| Crystal | Symmetry | Case | Functional | Remark | Result |
|---|---|---|---|---|---|
| L12 NbRu3 | Pm-3m | - | r2SCAN | not checked against measurements | electron-phonon mass enhancement parameter λ 0.808; transport e-ph coupling strength λ_tr 0.778; ω_ln (log-averaged phonon frequency) 17.3 meV |
| asymmetric Σ5 (670)/(9-20) [001] tilt boundary in fcc aluminum | - | - | r2SCAN | - | minimum Al-Al distance 2.54 Å |
| amorphous oxide of In and Ga in the atomic ratio 2:1 | - | Ga atom (neighbours O at 1.84, 1.85 and 1.87 Å; nearest metal Ga at 3.07 Å; 1.89 Å from the defect) with the most spin in its sphere at an O vacancy (charge +1; the missing O was bonded to 2 In and 2 Ga; nearest metals Ga at 1.8 Å, Ga at 1.9 Å, In at 2.6 Å, In at 2.9 Å and Ga at 3.4 Å) | HSE06 on r2SCAN geometries | a learned potential made the glass; this form is never the stable one in HSE06 | s-projected atomic spin population (PAW sphere) 0.085 electrons; n_p↑ − n_p↓ within the atomic PAW sphere 0.101 electrons; d-projected spin population within the atomic PAW sphere 0.012 electrons |
| bixbyite In2O3 | Ia-3, No. 206 | arsenic-for-oxygen substitution (As_O), q = +1, As relaxed off-site, no electron–phonon scattering, defect density 1e20 cm⁻³ | PBEsol (partly with r2SCAN force constants) + T-matrix and Boltzmann transport | the same calculation in r2SCAN missed its lab check on dopants that give free carriers | LTC at 300 K with the defect modelled solely by its mass difference ΔM 12.5 W m-1 K-1 |
| the aqueous cleavage of the Si-O bond of Si(OCH3)2(CH=CH2)-OCH3 by acid hydrolysis with H3O⁺ | - | 3 further explicit waters, etchant at 1 mol/L, associative path | ωB97M-V/SMD//B3LYP-D4 | this method missed its lab check; probably too high, as the hydronium must stay beside the bond | gas-phase electronic contribution to the activation free energy at 25 °C -48.6 kJ mol⁻¹; continuum solvation contribution to the Gibbs energy of activation at 25 °C 57.2 kJ mol⁻¹; ZPE contribution to ΔG‡ at 25 °C 10.2 kJ mol⁻¹; thermal enthalpy contribution to ΔG‡ at 25 °C -2.9 kJ mol⁻¹; entropic component of the activation free energy (−TΔS, 25 °C) 61.0 kJ mol⁻¹ |
| adsorbate-free Ir (111) facet | - | surface Ir atom (bonded to 9 Ir, and to C and W of the adsorbate; 0.2 Å above the adsorbate-free surface's top heavy atom) beside reacted W(CO)6 (split into C4O4W (on Ir) and 2 × CO (on Ir)), surface coverage 0.98 nm⁻² | r2SCAN ΔSCF on r2SCAN+rVV10 geometries | its lab check passed, but had no case like this; other products may be lower | Ir 4f7/2 BE (vs. E_F, one-point calibration to experiment) 60.75 eV; iridium 4f7/2 core-electron binding energy shift (ΔCEBE) from the same level in the substrate -0.06 eV; Ir 4f7/2 core-level shift excluding final-state screening, relative to the same line of the substrate -0.27 eV; final-state contribution to the Ir 4f7/2 core-level shift relative to the substrate peak 0.21 eV |
| bulk GaN (P63mc) in which selenium occupies 6.25% of the nitrogen positions (impurity density 2.7×10²¹ cm⁻³) | - | periodic charge-neutral doping, pristine r2SCAN lattice constants | r2SCAN | not checked against measurements | average linear lattice strain if the cell were allowed to relax 1.758 %; c-axis lattice strain upon cell relaxation 2.146 %; relative change in lattice parameter perpendicular to c at zero stress 1.563 %; linear lattice strain per unit dopant concentration 6.40 Å^3; calculated ΔE_g from dopant-induced strain only -0.373 eV |
| clean Si(100)-p(2×2) surface with asymmetric dimers | - | O atom (bonded to 2 Si of the surface) of reacted N2O (split into N2 (with no bond to the surface) and O (on Si)), surface coverage 0.85 nm⁻² | r2SCAN on r2SCAN+rVV10 geometries | other products may be lower | atoms-in-molecules (AIM) charge on O in the ground state -1.63 e; QTAIM charge of O in the presence of the core hole, including the hole's charge -0.98 e; gain in QTAIM electron population of the adsorbate due to the core hole (exaggerates the charge transfer) 0.33 |
| reaction in water from reactants SiF2(NH2)(NHSiH3) and H3PO4 to products SiH3(NH2) and SiF2(NH2)(OP(O)(OH)2) | - | purely implicit solvation in pure water, undissociated molecules at 1 M | ωB97M-V/SMD//B3LYP-D4 | checked against only a few measurements | Gibbs free energy change for the reaction at 25 °C -19.2 kJ mol⁻¹; electronic reaction energy ΔE -19.4 kJ mol⁻¹ |
| gas-phase electron–RuHCl3 collision process yielding the RuHCl2⁺ fragment ion, a neutral Cl atom and 2 free electrons | - | - | ωB97M-V//ωB97X-D3(BJ) | not checked against measurements; a ground state's spin is unsure | 0 K thermochemical limit for the reaction 12.14 eV |
| gaseous TiCpBr | - | name: bromo(cyclopentadienyl)titanium | binary-encounter-Bethe (BEB) theory on Hartree-Fock orbitals with an ωB97M-V threshold | not checked against measurements; Hartree-Fock's electronic state may differ from DFT's | peak electron-impact TICS 18.2 Å²; electron impact energy at maximum σ_ion 70 eV |
| HNEtMe adsorbed on bare TiN(100) | - | non-dissociative adsorption, θ = 0.86 nm⁻² | r2SCAN+rVV10 | - | q_ads (Bader, net) -0.01 e; change in surface work function due to the adsorbate -0.59 eV |